Computed values

LaAlO3 (LAO) (Imma, #74), ε_biax = -3% in the (001) plane
functional: r²SCAN+rVV10
conduction-band effective mass: 0.64 m₀

Mg1 Re1 S4 (P2/m, #10)
functional: DFT (PBEsol)
average distance from the Mg site to its 6 nearest neighbors: 2.562 Å

Nb1 S1 Se3 Sn1, free-standing 2D crystal
functional: DFT (PBE)
DOS near E_F (about ±0.2 eV): 0.411 states/eV per atom

Al5 Cu1 Pt1 (Cm, #8)
functional: LAK
DOS near E_F (about ±0.2 eV): 0.301 states/eV per atom

Bi1 Li5 O1 (F-43m, #216)
functional: DFT (PBEsol)
a: 7.814 Å
theoretical density: 3.615 g cm⁻³
avg. NN distance r_NN: 2.134 Å

cubic perovskite SZO, under 6 GPa pressure
functional: DFT (PBEsol)
remark: without LO-TO splitting
highest optical phonon frequency at Γ: 619 cm⁻¹

LiCrTiO4 (Imma)
functional: MACE-MPA-0 (machine-learned potential)
Hill shear modulus: 48.49 GPa
polycrystalline Young's modulus (Hill): 126.7 GPa
VRH Poisson's ratio: 0.306
longitudinal wave velocity of the polycrystalline aggregate: 6.774 km/s
transverse elastic wave velocity in the polycrystal: 3.581 km/s
elastic Debye temperature θ_D: 540.6 K

Au2Pb (Fd-3m), +2% biaxial strain in the (001) plane, other dimensions held
functional: r2SCAN meta-GGA
average in-plane stress (tensile positive): 3.511 GPa